DFT results

RuSn4 (I4/mmm, tetragonal) by r2SCAN -> interband imaginary permittivity ε″ at 0.5 eV 17, interband imaginary permittivity ε″ at 0.75 eV 28, interband imaginary permittivity ε″ at 1 eV 34, interband imaginary permittivity ε″ at 1.25 eV 27, interband imaginary permittivity ε″ at 1.5 eV 17, interband imaginary permittivity ε″ at 2 eV 19
MgNi7Sb2 (I4/mmm, tetragonal) by r2SCAN -> interband imaginary permittivity ε″ at 3 eV 9.6, interband imaginary permittivity ε″ at 5 eV 7.6
Y3Mg3IrPd2 (P-62m, hexagonal) by r2SCAN -> interband imaginary permittivity ε″ at 0.5 eV 76, interband imaginary permittivity ε″ at 0.75 eV 47, interband imaginary permittivity ε″ at 1 eV 40, interband imaginary permittivity ε″ at 1.25 eV 30, interband imaginary permittivity ε″ at 1.5 eV 21, interband imaginary permittivity ε″ at 2 eV 14
Sc8Ti (I4/mmm, tetragonal) by r2SCAN -> interband imaginary permittivity ε″ at 3 eV 10, interband imaginary permittivity ε″ at 5 eV 3.0
Sc3RuGe3 (C2/m, monoclinic) by r2SCAN -> interband imaginary permittivity ε″ at 0.5 eV 56, interband imaginary permittivity ε″ at 0.75 eV 37, interband imaginary permittivity ε″ at 1 eV 30, interband imaginary permittivity ε″ at 1.25 eV 21, interband imaginary permittivity ε″ at 1.5 eV 15, interband imaginary permittivity ε″ at 2 eV 14
MgZr2Pd3 (P-3m1, trigonal) by r2SCAN -> interband imaginary permittivity ε″ at 3 eV 8.2, interband imaginary permittivity ε″ at 5 eV 10
BaSn2Bi (Cmcm, orthorhombic) by r2SCAN+rVV10 -> interband imaginary permittivity ε″ at 0.5 eV 27, interband imaginary permittivity ε″ at 0.75 eV 36, interband imaginary permittivity ε″ at 1 eV 37, interband imaginary permittivity ε″ at 1.25 eV 29, interband imaginary permittivity ε″ at 1.5 eV 22, interband imaginary permittivity ε″ at 2 eV 22
TiTcBe4 (F-43m, cubic) by r2SCAN -> interband imaginary permittivity ε″ at 3 eV 26, interband imaginary permittivity ε″ at 5 eV 6.4